Formula	System	Method	Remark	Result
amorphous LaAlO3	Au at an interstitial site, avg. over sites	HSE06	this method missed its lab check; a learned potential made the glass	E_vert(+2→+1) referenced to the valence band maximum 2.33 eV; E_C − E_t, vertical transition +2 → +1 2.94 eV; E_vert(0→+1) referenced to the valence band maximum 1.70 eV; E_C − E_t, vertical transition 0 → +1 3.57 eV
amorphous Si4N2O5	Cl on the N site, avg. over sites	HSE06	this method missed its lab check in oxides; a learned potential made the glass; HSE06 spreads holes too much in silica	E_vert(-1→0) referenced to the valence band maximum 2.40 eV; E_C − E_t, vertical transition -1 → 0 3.09 eV
amorphous Si3N4	Ni on Si's site, mean over sites	HSE06	this method missed its lab check in oxides; a learned potential made the glass; only 2 of 6 sites gave a value	E_vert(0→-1) referenced to the valence band maximum 2.54 eV; E_C − E_t, vertical transition 0 → -1 1.73 eV
amorphous ZnSnO3	Mn on the Sn site, avg. over sites	HSE06	this method missed its lab check; a learned potential made the glass; often inside a band	E_vert(0→-1) referenced to the valence band maximum 2.84 eV; E_C − E_t, vertical transition 0 → -1 -0.33 eV
amorphous ZrO2	Cr on the Zr site, avg. over sites	HSE06	this method missed its lab check; a learned potential made the glass	E_vert(-1→0) referenced to the valence band maximum 0.60 eV; E_C − E_t, vertical transition -1 → 0 4.61 eV; E_vert(-1→-2) referenced to the valence band maximum 5.11 eV; E_C − E_t, vertical transition -1 → -2 0.07 eV; E_vert(-2→-1) referenced to the valence band maximum 2.28 eV; E_C − E_t, vertical transition -2 → -1 2.93 eV
amorphous SnO2	Mn on the Sn site, avg. over sites	HSE06	this method missed its lab check; a learned potential made the glass; only 2 of 6 sites gave a value	E_vert(0→+1) referenced to the valence band maximum -0.10 eV; E_C − E_t, vertical transition 0 → +1 2.38 eV
amorphous AlN	Cu at an interstitial site, avg. over sites	HSE06	this method missed its lab check in oxides; a learned potential made the glass; only 1 of 6 sites gave a value	E_vert(+3→+2) referenced to the valence band maximum 0.59 eV; E_C − E_t, vertical transition +3 → +2 2.90 eV
amorphous Si2N2O	Ni on Si's site, mean over sites	HSE06	this method missed its lab check in oxides; a learned potential made the glass; only 3 of 6 sites gave a value	E_vert(+1→0) referenced to the valence band maximum 1.34 eV; E_C − E_t, vertical transition +1 → 0 3.51 eV
amorphous GeO2	C on the O site, avg. over sites	HSE06	this method missed its lab check; a learned potential made the glass; often inside a band	E_vert(-1→-2) referenced to the valence band maximum 6.10 eV; E_C − E_t, vertical transition -1 → -2 -0.90 eV
amorphous Ta2O5	Co at an interstitial site, avg. over sites	HSE06	this method missed its lab check; a learned potential made the glass; often inside a band	E_vert(+2→+3) referenced to the valence band maximum 0.00 eV; E_C − E_t, vertical transition +2 → +3 4.88 eV
amorphous Zr2Al2O7	interstitial Ag, mean over sites	HSE06	this method missed its lab check; a learned potential made the glass; only 3 of 6 sites gave a value	E_vert(+1→0) referenced to the valence band maximum 5.08 eV; E_C − E_t, vertical transition +1 → 0 0.31 eV
amorphous In2O3	Ni on the In site, avg. over sites	HSE06	this method missed its lab check; a learned potential made the glass; only 2 of 6 sites gave a value	E_vert(0→+1) referenced to the valence band maximum -0.05 eV; E_C − E_t, vertical transition 0 → +1 2.21 eV
amorphous TiO2	Ni on the Ti site, avg. over sites	HSE06	this method missed its lab check; a learned potential made the glass	E_vert(-2→-1) referenced to the valence band maximum 0.43 eV; E_C − E_t, vertical transition -2 → -1 3.81 eV
amorphous TeO2	C at an interstitial site, avg. over sites	HSE06	this method missed its lab check; a learned potential made the glass; only 3 of 6 sites gave a value	E_vert(+3→+2) referenced to the valence band maximum 2.28 eV; E_C − E_t, vertical transition +3 → +2 1.63 eV
amorphous Al3O3N	interstitial Ag, mean over sites	HSE06	this method missed its lab check in oxides; a learned potential made the glass	E_vert(0→+1) referenced to the valence band maximum 2.44 eV; E_C − E_t, vertical transition 0 → +1 2.13 eV; E_vert(0→-1) referenced to the valence band maximum 4.74 eV; E_C − E_t, vertical transition 0 → -1 -0.04 eV; E_vert(-1→0) referenced to the valence band maximum 2.10 eV; E_C − E_t, vertical transition -1 → 0 2.47 eV
amorphous HfO2	Rh on the Hf site, avg. over sites	HSE06	this method missed its lab check; a learned potential made the glass	E_vert(-2→-3) referenced to the valence band maximum 5.27 eV; E_C − E_t, vertical transition -2 → -3 0.38 eV; E_vert(-3→-2) referenced to the valence band maximum 2.73 eV; E_C − E_t, vertical transition -3 → -2 2.93 eV
amorphous InGaZnO4	Ni on the Ga site, avg. over sites	HSE06	this method missed its lab check; a learned potential made the glass; only 2 of 6 sites gave a value	E_vert(0→+1) referenced to the valence band maximum -0.19 eV; E_C − E_t, vertical transition 0 → +1 2.93 eV